Calculated properties

crystal; space group; system; functional; remark; result
Mo2AsP; Pmc21; (010) surface, 19.2 Å film; PBE; -; N(E) within ~0.2 eV of EF 0.647 states/eV per atom
MoP; -; (10-10) film, about 8 Å thick, with C for the outermost P; PBEsol; -; N(E) within ~0.2 eV of EF 0.625 states/eV per atom
Mo2WC3; Cm, #8; -; r²SCAN; -; N(E) within ~0.2 eV of EF 0.182 states/eV per atom
CaBi2; -; (001) film, about 9 Å thick, with Ba for the outermost Ca; r²SCAN; doubtful; N(E) within ~0.2 eV of EF 0.388 states/eV per atom
B1 zirconium mononitride; -; (110) facet, d_slab = 6.5 Å; PBEsol; -; N(E) within ~0.2 eV of EF 0.465 states/eV per atom
Hf2TaNbC4; P4/mmm; (110) surface, 4.6 Å film; PBE; doubtful; N(E) within ~0.2 eV of EF 0.349 states/eV per atom
Al2Ni2CoTi; Amm2, #38; -; LDA; -; N(E) within ~0.2 eV of EF 0.634 states/eV per atom
HfSeTe; P3m1, #156; freestanding sheet, layer count 4; PW91; -; N(E) within ~0.2 eV of EF 0.215 states/eV per atom
NaLiGaH2; -; (110) film, about 8 Å thick (on the ordered crystal's own axes), with Ag for the outermost Na; PBE; -; N(E) within ~0.2 eV of EF 0.081 states/eV per atom
Al3Cu; P-3m1, #164; (10-10) facet, d_slab = 9.6 Å; PBEsol; -; N(E) within ~0.2 eV of EF 0.319 states/eV per atom
Zr3CN2; P-3m1, #164; (10-10) facet, d_slab = 5.7 Å; PBE; doubtful; N(E) within ~0.2 eV of EF 0.522 states/eV per atom
Al2Hf6CN; C2/m, #12; (110) facet, d_slab = 12.7 Å; PBEsol; -; N(E) within ~0.2 eV of EF 0.762 states/eV per atom
2H-niobium disulphide; -; -; PBE+D3(BJ); -; N(E) within ~0.2 eV of EF 0.868 states/eV per atom
NbTiGe2Si2; C2, #5; (100) facet, d_slab = 4.3 Å; PBE; -; N(E) within ~0.2 eV of EF 0.512 states/eV per atom
MoNiP2; P63/mmc, #194; -; r²SCAN; -; N(E) within ~0.2 eV of EF 0.284 states/eV per atom
OsRb2Br6; Fm-3m, #225; (111) facet, d_slab = 17.9 Å; r²SCAN; -; "N(E) within ~0.2 eV of EF 0.514 states/eV per atom; spin polarisation in the vicinity of the Fermi level -100 %; largest single-site spin moment (m_max) 1.244 μ_B"
Al4RhCo; R-3m, #166; (11-20) facet, d_slab = 8.1 Å; PBE; -; N(E) within ~0.2 eV of EF 0.466 states/eV per atom
HfSi2 (hafnium disilicide); Fddd, #70; (100) facet, d_slab = 6.3 Å; PBE; -; N(E) within ~0.2 eV of EF 0.561 states/eV per atom
PdPtSi2; Pmc21, #26; (010) facet, d_slab = 18.2 Å; PBE; -; N(E) within ~0.2 eV of EF 0.433 states/eV per atom
trigonal dititanium carbide; R-3m, #166; -; LDA; -; "N(E) within ~0.2 eV of EF 0.577 states/eV per atom; mean Fermi velocity ⟨vF⟩ 3.043 10⁵ m/s"
TaHfC2; P4/mmm, #123; -; LDA; -; "N(E) within ~0.2 eV of EF 0.270 states/eV per atom; mean Fermi velocity ⟨vF⟩ 7.920 10⁵ m/s"
Cu; Fm-3m; (110) surface, 6.2 Å film; LDA; -; N(E) within ~0.2 eV of EF 0.270 states/eV per atom
CoNiSi4; P4/mmm; (101) surface, 9.2 Å film; LDA; -; N(E) within ~0.2 eV of EF 0.225 states/eV per atom
MoTiN2; P-3m1, #164; -; LDA; doubtful; N(E) within ~0.2 eV of EF 0.263 states/eV per atom